Calculated properties

Calculations on 151Eu Mössbauer spectroscopy of ordered Cs₀.₅K₀.₅EuSb in P4mm with r2SCAN+rVV10 yield a chemical isomer shift of europium with respect to EuF₃ of -9.4 mm/s, a Eu quadrupole interaction eQV_zz of 6.34 mm/s, an electric field gradient Vzz at Eu of 5.05 ×10²¹ V/m² and an EFG asymmetry parameter η at the Eu site of 0.07.
With DFT-r2SCAN, we obtain for Y₄PtSn₈ in Pmm2 a distance between the nearest platinum and tin atoms of 2.57 Å, a distance between nearest tin atoms of 2.89 Å, a distance between the nearest yttrium and tin atoms of 3.14 Å and a distance between the nearest yttrium and platinum atoms of 3.33 Å.
With DFT-r2SCAN, we obtain for Mg₃ZnGa in P1 a volume per atom of 19 A^3/atom.
With r2SCAN+U, we obtain for CuTcO₄Br in C2/m an energy above the convex hull of 75 meV atom⁻¹ and a crystal density of 4.20 g cm⁻³.